formula, space group, case, method, remark, result
zinc-blende GaAs, F-43m, As on Ga's site next to Si on Ga's site, DFT-r2SCAN, the host may rearrange around As_Ga–Si_Ga(-1); at or just beyond a band edge in HSE06, transition level (+/−) above Ev 1.15 eV
Bi2PdZrO6, "C2, #5", V_Bi, r2SCAN with HSE06 band edges, further charges may be stable, unpaired-electron count n_unp at a net charge of -2 1; unpaired-electron count n_unp at a net charge of -3 0.00
B2CS, "I-42d, #122", Be_B, r2SCAN with HSE06 band edges, -, acceptor level (0/−) above Ev 0.07 eV; acceptor level (0/−) below Ec 2.15 eV
ternary skutterudite Ge3Ir2S3, R-3, "Cl on S's site, site 18f at 0.03 0.19 0.83, in the growth that favours it most", r2SCAN with HSE06 band edges, -, formation energy at the VBM for charge state +1 0.75 eV; formation energy at the VBM for charge state 0 2.00 eV; formation energy at the VBM for charge state -1 2.93 eV
Mg2GaSbN4, "Pmn2_1, #31", Al_Mg, r2SCAN with HSE06 band edges, -, donor level (+/0) above Ev 2.61 eV; donor level (+/0) below Ec 0.03 eV
Ba3Al2Si2(011) surface, "Immm, #71", terminated by a half-occupied layer of Ba over Ba and Si, DFT-r2SCAN, -, average surface stress (fxx + fyy)/2 (positive in tension) 0.8 N/m
tetragonal Ag₂BeSnSe₄, #82, "Nd incorporated on the Ag sublattice, 2c site (0, 0.5, 0.25), most favorable growth conditions for this defect", r2SCAN+rVV10 with HSE06 band edges, further charges may be stable, formation energy at the VBM for charge state +2 0.98 eV; formation energy at the VBM for charge state +1 2.01 eV; formation energy at the VBM for charge state 0 3.06 eV
zirconium pyrophosphate, "Pnnm, #58", Li_i, r2SCAN with HSE06 band edges, "further charges may be stable; The perfect crystal gains by a distortion that a defect or a carrier set off in another calculation, so it is probably unstable at 0 K, and these numbers are for the undistorted form", unpaired-electron count n_unp at a net charge of +1 0.00; unpaired-electron count n_unp at a net charge of 0 1